| formula | symmetry | case | method | result | observed |
|---|---|---|---|---|---|
| orthorhombic Cs5Co2F12 (cesium cobalt fluoride) | Cmmm | - | r²SCAN+U | density 4.45 g/cc; energy above the lowest-energy combination of other phases -1 meV atom⁻¹ | - |
| hexagonal LaNi4Al intermetallic | P-6m2 | - | DFT-r2SCAN | density 7.53 g/cc; energy above the lowest-energy combination of other phases 53 meV atom⁻¹; cohesive energy (E_coh) 4.72 eV/atom; electronic density of states at the Fermi level N(E_F) 0.59 per eV per atom | - |
| tetragonal Rh5Be4Ge (rhodium beryllium germanide) | P4/nmm | - | DFT-r2SCAN | density 9.23 g/cc; energy above the lowest-energy combination of other phases 2 meV atom⁻¹; cohesive energy (E_coh) 5.30 eV/atom; electronic density of states at the Fermi level N(E_F) 0.25 per eV per atom | - |
| AlVO4 | Cmcm | - | DFT-r2SCAN | density 3.65 g/cc; energy above the lowest-energy combination of other phases 21 meV atom⁻¹; cohesive energy (E_coh) 6.11 eV/atom | - |
| triclinic Na3CoO3 (sodium cobalt oxide) | P-1 | - | DFT-r2SCAN | density 3.08 g/cc; energy above the lowest-energy combination of other phases -10 meV atom⁻¹; cohesive energy (E_coh) 3.85 eV/atom | - |
| tetragonal GdAg2 intermetallic | I4/mmm | - | r²SCAN+rVV10 | density 9.68 g/cc; energy above the lowest-energy combination of other phases -25 meV atom⁻¹; cohesive energy (E_coh) 3.79 eV/atom; electronic density of states at the Fermi level N(E_F) 0.36 per eV per atom | - |
| monoclinic Lu4P2S3 | Cm | - | DFT-r2SCAN | density 6.87 g/cc; energy above the lowest-energy combination of other phases 33 meV atom⁻¹; cohesive energy (E_coh) 5.72 eV/atom | - |
| Tl3Fe2Cl9 | P-3m1 | - | r²SCAN+U+rVV10 | density 5.04 g/cc; energy above the lowest-energy combination of other phases 16 meV atom⁻¹ | - |
| KBaCaTaO5 | P4/nmm | - | DFT-PBE | density 5.40 g/cc; energy above the lowest-energy combination of other phases 175 meV atom⁻¹; cohesive energy (E_coh) 5.76 eV/atom | - |
| rhombohedral La3Ir2Pt intermetallic | R-3c | - | DFT-r2SCAN | density 10.75 g/cc; cohesive energy (E_coh) 6.25 eV/atom; electronic density of states at the Fermi level N(E_F) 0.672 per eV per atom | - |
| tetragonal RhHgPb intermetallic | P4/mbm | no spin | r²SCAN+rVV10 | density 13.36 g/cc; cohesive energy (E_coh) 3.32 eV/atom; electronic density of states at the Fermi level N(E_F) 0.322 per eV per atom | - |
| tetragonal KI (potassium iodide) | I41/amd | - | DFT-PBE | density 2.75 g/cc; energy above the lowest-energy combination of other phases 124 meV atom⁻¹; cohesive energy (E_coh) 2.47 eV/atom | KI (B1, Fm-3m): density 3.13 g/cm³; KI (Fm-3m): cohesive energy 125.1 kcal/mol, or 2.712 eV per atom |
| rhombohedral Sc3Nb2Ni15 intermetallic | R-3m | - | DFT-PBE | density 7.94 g/cc; energy above the lowest-energy combination of other phases -10 meV atom⁻¹; cohesive energy (E_coh) 5.28 eV/atom; electronic density of states at the Fermi level N(E_F) 0.09 per eV per atom | - |
| CaY2SnO6 | P-1 | - | DFT-PBE | density 4.90 g/cc; energy above the lowest-energy combination of other phases -1 meV atom⁻¹; cohesive energy (E_coh) 6.13 eV/atom | - |
| tetragonal Zr2CuH2 (zirconium copper hydride) | I4/mmm | - | DFT-r2SCAN | density 6.60 g/cc; energy above the lowest-energy combination of other phases 41 meV atom⁻¹; electronic density of states at the Fermi level N(E_F) 0.68 per eV per atom | - |
| cubic Li2AgSn intermetallic | F-43m | - | DFT-PBE | density 5.58 g/cc; energy above the lowest-energy combination of other phases -53 meV atom⁻¹; cohesive energy (E_coh) 2.60 eV/atom; electronic density of states at the Fermi level N(E_F) 0.27 per eV per atom | - |